Calculated properties

r2SCAN predicts that AlSr2O4 (I4/mmm) has a N(E_F) of 0.32 per eV per atom.
HSE06 predicts that C10H12MnN2O6 (C2/c) has a calculated electronic band gap of 5.00 eV.
r²SCAN+rVV10 gives Ne (Fm-3m) an E_hull of 0.0 meV per atom, an atomisation energy per atom of 0.070 eV atom⁻¹ and a density ρ of 2.06 g/cc. In experiments on Ne (solid, Fm-3m), the cohesive energy is 0.02 eV per atom (0 K) and the density is 1.51 g/cm³ (solid).
r2SCAN predicts that Al3Mn2 (P-1) has an average volume per atom of 14.1 Å^3/atom.
r²SCAN+rVV10 predicts that Tl5At2Cl3 (C2/m) has a number of 6s electrons per thallium atom in filled states of 1.9, a normalized first moment of the occupied Tl 6s projected density of states about the VBM of -4.11 eV, a number of 6p electrons per thallium atom in filled states of 0.9, a number of 6p electrons per astatine atom in filled states of 5.1, a normalized first moment of the occupied At 6p projected density of states about the VBM of -1.40 eV and a number of 3p electrons per chlorine atom in filled states of 5.4.
r²SCAN+rVV10 shifted to the HSE06 gap predicts that beryllium imide (P4/nmm) has a RI (long-wavelength limit) of 1.77, an ion-clamped dielectric constant of 3.14, a real part of the complex refractive index at 589 nm of 1.79, a static electronic birefringence of 0.044, an optical anisotropy Δn (589 nm) of 0.050 and an Abbe number of 57.
r2SCAN predicts that BiInAg6 (Pmm2) has a magnitude of the Bi quadrupole coupling constant of 111 MHz and a highest ν_NQR(Bi) of 18.4 MHz.
r2SCAN gives PdNbTi2 (P4/mmm) a CIE 1976 lightness of 86, a CIE 1976 a* coordinate of -3, a color parameter b* of 11 and a C* value in CIELAB color space of 11.
r²SCAN+rVV10 predicts that Sn2Tl2S3 (C2/c) has an average QTAIM atomic volume of Tl of 30.4 Å^3, an average QTAIM atomic volume of Sn of 25.4 Å^3 and an average QTAIM atomic volume of S of 26.6 Å^3.
r²SCAN + SOC predicts that thallium calcium chloride (Cmcm) has a valence-band spin-splitting energy of 0.00 meV, a valence-band linear Rashba/Dresselhaus spin-splitting coefficient of 0.00 eV Å, a SOC-induced conduction-band spin splitting of 0.00 meV and a spin-splitting parameter α of the conduction band of 0.00 eV Å.
r²SCAN + SOC gives CuSrF6 (P-1) a MAE density of 0.16 MJ/m³ and a magnetocrystalline anisotropy energy of 0.098 meV per magnetic atom.
r²SCAN+rVV10 predicts that C12H17NO4S (P21) has a shear modulus of 5.2 GPa, a Young's modulus of 13.5 GPa, a Poisson's ratio of 0.31, a density ρ of 1.44 g/cc, a modulus of hydrostatic compression of 10.8 GPa and a universal elastic anisotropy index of 2.3.
r²SCAN shifted to the HSE06 gap + SOC gives BiNa2Cs4P (P-6m2) a RI (long-wavelength limit) of 2.83, an ion-clamped dielectric constant of 8.02, a real part of the complex refractive index at 589 nm of 2.59, a static electronic birefringence of 0.174, an optical anisotropy Δn (589 nm) of 0.183 and a threshold energy for direct absorption of 1 per micrometer of 0.81 eV.
r2SCAN predicts that OsNi3La2Si4 (P-4m2) has a number of 5d electrons per osmium atom in filled states of 7.2, a normalized first moment of the occupied Os 5d projected density of states about E_F of -2.88 eV, a number of 3p electrons per silicon atom in filled states of 2.9 and a normalized first moment of the occupied Si 3p projected density of states about E_F of -3.52 eV.
r²SCAN shifted to the HSE06 gap gives calcium hexafluoroplatinate (P-31c) a RI at 589 nm (polarization ⊥ c) of 1.60 and a RI at 589 nm (along c) of 1.62.
r2SCAN gives GaNiSm3S7 (P63) a mean Bader charge on samarium atoms of 1.98 e, a mean Bader charge on nickel atoms of 0.82 e, a mean Bader charge on gallium atoms of 1.32 e and a mean Bader charge on sulfur atoms of -1.15 e.
r2SCAN predicts that niobium diboride (I41/amd) has a CIE 1976 lightness of 91, a CIE 1976 a* coordinate of -3, a color parameter b* of 13 and a C* value in CIELAB color space of 14.
r2SCAN gives Ru2NbSc (P4/mmm) an ε_1 at 633 nm of 17 and an ε_2 at 633 nm of 36.
HSE06 gives kesterite-type ZnAg2GeSe4 a calculated electronic band gap of 1.26 eV.
r²SCAN+U predicts that Na2BiMoF8 (P2/m) has a Mo-site μ_spin magnitude (incl. SOC) of 1.74 μB.
r2SCAN gives Al2Gd6GeS14 (P3) an average QTAIM atomic volume of Gd of 16.6 Å^3, an average QTAIM atomic volume of Al of 4.8 Å^3, an average QTAIM atomic volume of Ge of 11.9 Å^3 and an average QTAIM atomic volume of S of 26.8 Å^3.
r²SCAN+rVV10 predicts that K2HgHCl5 (Cmc21) has a number of 3p electrons per potassium atom in filled states of 6.0, a normalized first moment of the occupied K 3p projected density of states about the VBM of -11.58 eV, a number of 5d electrons per mercury atom in filled states of 9.9, a normalized first moment of the occupied Hg 5d projected density of states about the VBM of -5.01 eV, a number of 1s electrons per hydrogen atom in filled states of 0.5 and a normalized first moment of the occupied H 1s projected density of states about the VBM of -5.57 eV.
r²SCAN+rVV10 gives SrLi2I4 (C2/m) a shortest Li–I bond length of 2.72 Å and a shortest Sr–I bond length of 3.25 Å.
r2SCAN predicts that RuCr3V4 (Pmmm) has a C11 of 336 GPa, a C12 of 75.3 GPa, a C13 of 66.9 GPa, a C22 of 269 GPa, a C23 of 133 GPa and a C33 of 268 GPa.